DFT results

r²SCAN gives an extra Ni atom in amorphous Zr2Al2O7 (charge +2, mean over cells' lowest sites) (remark: a learned potential made the glass) a Bader effective charge of Ni, positive for electron loss of 1.26 e and a spin moment of the whole cell (N↑ − N↓) of 2 μ_B.